Computed values

LiBeSb in F-43m / HSE06 / theoretical least direct gap 2.63 eV / theoretical band gap with spin-orbit coupling 1.30 eV
YWB4 in P6/mmm / r2SCAN / density 8.72 g/cm³ / energy above competing phases 156 meV/atom / cohesive energy 6.62 eV/atom / states at Fermi level 0.24 per eV per atom
(120) Au4WO5 surface in I4 / r2SCAN+U (remark: perhaps lowered by a distortion) / surface energy 0.70 J/m2
(001) CaDyLuTa2WN6 surface in C2221 / r2SCAN (remark: may be polar) / surface energy 3.65 J/m2
ScAl7As in P4/nmm, spin-orbit: if heavy / phonons alone in r2SCAN, at 300 K / phonon-limited resistivity at 300 K 7.43 μΩ cm / mean free path of electrons at 300 K in r2SCAN, with any correction for spin-orbit coupling 14.5 nm
CrSnRuO6 in P42nm / r2SCAN+U / theoretical least direct gap 0.19 eV
Nb3MoO8 in Cm / r2SCAN+U / density 5.01 g/cm³ / energy above competing phases 109 meV/atom
BaCu14O8 in C2/c / r2SCAN+U / share of the heat-carrying phonons' scattering that is by four-phonon collisions at 300 K by the Boltzmann equation in r2SCAN+U 19.8 %
FeGeAsO6 in P312, temperature: 300 / Boltzmann equation in PET-OMat, on a structure that the potential relaxed and DFT didn't / share of the lattice thermal conductivity that is tunnelling between modes at 300 K by the Boltzmann equation in a learned potential 2.51 % / share of the heat-carrying phonons' scattering that is by four-phonon collisions at 300 K by the Boltzmann equation in a learned potential 3.7 % / free path beyond which half of the heat is carried at 300 K by the Boltzmann equation in a learned potential 38.4 nm / lattice thermal conductivity along a at 300 K by the Boltzmann equation in a learned potential 13.37 W/(m K) / lattice thermal conductivity along b at 300 K by the Boltzmann equation in a learned potential 13.37 W/(m K) / lattice thermal conductivity along c at 300 K by the Boltzmann equation in a learned potential 10.89 W/(m K)
NdRhSe3 in Cmcm / r2SCAN / volume 21.5 Å³/atom
Ba2LaZnTe2 in P-3m1 / r2SCAN / largest atomic moment 0.19 μB / magnetisation 0.00 T / size of the spin polarisation at Fermi level 0.00 % / lead of parallel spins over the best other order -25 meV per magnetic atom
KCoPt2O6 in P-31m / r2SCAN+U / shear modulus 33 GPa / Young's modulus 86 GPa
MgCo3Ge2 in P6/mmm / r2SCAN / volume 13.8 Å³/atom
TiNbC2 in I41/amd / G₀W₀@r2SCAN / lifetime of electrons at 2 eV by G0W0 8.8 fs / inelastic mean free path of electrons at 2 eV by G0W0 3.7 nm / inelastic mean free path of electrons at 5 eV by G0W0 1.5 nm / lifetime of holes at 2 eV by G0W0 15.0 fs / inelastic mean free path of holes at 2 eV by G0W0 10.9 nm
Sb2TeS5 in Cmcm, (100) surface / r2SCAN+rVV10 (remark: perhaps lowered by a distortion) / surface energy 0.20 J/m2
Rb2TlP7 in P1 / r2SCAN+rVV10 / shear modulus 5 GPa / Young's modulus 14 GPa